We ran HSE on the Nb–Mg complex (Nb_Hf–Mg_Hf) in monoclinic HfO₂ (remark: the host may rearrange around Mg_Hf–Nb_Hf(+1); the host may rearrange around Mg_Hf(+2)) and found that its binding energy of the complex (energy cost of separating the pair) for Fermi level at the host's own trapped hole's level is -0.31 eV. We ran PBE0 on the P–Hf complex (P_Si–Hf_Si) in α-quartz SiO₂ and found that its binding energy of the complex (energy cost of separating the pair) for (Hf_Si–P_Si) (q = +1) formed from Hf_Si (q = 0) + P_Si (q = +1) is 0.36 eV. We ran HSE on the H–La complex (Hᵢ–La_Al) in sapphire (Al₂O₃) (remark: the host may rearrange around La_Al–H_i(+3)) and found that its binding energy of the complex (energy cost of separating the pair) for Fermi level at the valence band maximum is -0.15 eV.